Task: estimate the DFT-PBEsol result for Ba₂AlO₃Br [P4/nmm, No. 129].
Answer: elastic Debye temperature θD 281.1 K

Q: What does DFT-PBEsol give for NbMn2Ga [Fm-3m]?
A: The elastic Debye temperature θD is 477.3 K.

Q: What does DFT-r2SCAN give for Rb₂CdPb intermetallic [Cmcm, No. 63]?
A: The elastic Debye temperature θD is 110.6 K.

Q: What does DFT-PBEsol give for Lu2ZnNi2 [Immm]?
A: The elastic Debye temperature θD is 264.9 K.

Q: What does SevenNet-0 (machine-learned potential) give for In2Al2As3Sb [Fmm2]?
A: The elastic Debye temperature θD is 230.0 K.

Q: What does DFT-HSE06 give for SnSi4 [I41/amd]?
A: The elastic Debye temperature θD is 472.4 K.

Q: What does PET-OMAD-S (machine-learned potential) give for In4AlP2Sb3 [C2]?
A: The elastic Debye temperature θD is 231.1 K.

Task: estimate the DFT-PBEsol result for the sodium strontium selenide Na₂SrSe₂ [P3̄m1, No. 164].
Answer: elastic Debye temperature θD 258.2 K

Task: estimate the DFT-PBEsol result for LiLa₂AuO₂S₂ [P4̄m2, No. 115].
Answer: elastic Debye temperature θD 297.9 K

Q: What does DFT-PBEsol give for Ba₄SbTe₂I [I4/mmm, No. 139]?
A: The elastic Debye temperature θD is 167.3 K.

Task: estimate the DFT-PBEsol result for the magnesium cadmium zinc sulfide Mg₂CdZn₂S₅ [I4̄m2, No. 119].
Answer: elastic Debye temperature θD 303.5 K

Q: What does optPBE-vdW give for Al₄P₂AsSb [P3m1, No. 156]?
A: The elastic Debye temperature θD is 398.1 K.